AsGe₅Nb₃ in #5, (201̄) slab | RPBE | adsorption energy of H by RPBE -0.02 eV
O₄ScTa in #109 | hybrid DFT (HSE06) | calculated least direct gap 5.12 eV | calculated band gap with spin-orbit coupling 4.78 eV
Ba16CuAl6TaSb8S40 in Cm | HSEsol | volume 26.3 Å³ per atom
Nb₂SbTa in #129 | r²SCAN+rVV10 | density 10.41 g/cm³ | cohesive energy 6.29 eV/atom | states at Fermi level 0.707 per eV per atom
AlLaN₂ in #122 | hybrid DFT (HSE06) | calculated band gap 3.27 eV
CaBi7V8O32 in P1 | DFT (r2SCAN) | density 6.35 g/cm³ | energy above competing phases 28 meV/atom | cohesive energy 5.22 eV/atom
Ba₄In₂S₅Te₂ in #127 | hybrid DFT (HSE06) | calculated band gap 2.90 eV
S₂Sc₅Se₆ in #212 | r²SCAN+rVV10 | energy of formation -1.88 eV per atom